| formula | symmetry | theory | mean linear thermal expansion at 300 K in the full quasi-harmonic approximation by r2SCAN [10⁻⁶/K] | share of the positive part of the expansion at 300 K that modes with a negative Grüneisen parameter cancel, by r2SCAN [%] |
|---|---|---|---|---|
| cubic Ca6SnO8 | Fm-3m, no. 225 | r2SCAN | 11.2 | 0.00 |
| YMgGa | P-62m | r2SCAN | 13.9 | 0.00 |
| cubic La3Se4 | I-43d, no. 220 | r2SCAN+rVV10 | 16.8 | 0.00 |
| CaHfN2 | R-3m | r2SCAN | 9.2 | 0.00 |